Simulation summary

crystal & symmetry & case & method & remark & surface energy [J/m2] \\
\hline
FeCo4 & P-3m1 & (0001) surface, 20.2 Å film & PET-OMat-S (machine-learned potential) & - & 2.09 \\
orthorhombic Zn$_{2}$YGe$_{2}$ & No. 63 & (110) surface, slab thickness = 7.8 Å & HSE06 & doubtful: it includes the strain energy of another functional's geometry & 1.16 \\
PtSbAs & P21/c & (001) surface, 12.5 Å film & PBEsol & - & 0.89 \\
orthorhombic BeSiN$_{2}$ & - & (100) surface, slab thickness = 12.4 Å & r²SCAN & - & 2.60 \\
orthorhombic Al$_{3}$Au$_{2}$RhZrHf$_{2}$ & No. 38 & (010) surface, slab thickness = 17.4 Å & vdW-DF3-opt1 & doubtful: it includes the strain energy of another functional's geometry & 2.08 \\
monoclinic TcKO$_{3}$ & No. 11 & (001) surface, slab thickness = 13.0 Å & r²SCAN & doubtful: it includes the strain energy of another functional's geometry & 0.13 \\
INa$_2$O$_6$Sc & R$\bar{3}$ & (11$\bar{2}$0) slab, d$_{slab}$ = 8.2 Å & r2SCAN+D3(BJ) & - & 1.75 \\
Y$_{2}$C electride & No. 166 & (10$\bar{1}$1) surface, slab thickness = 6.1 Å & WC & doubtful: it includes the strain energy of another functional's geometry & 1.42 \\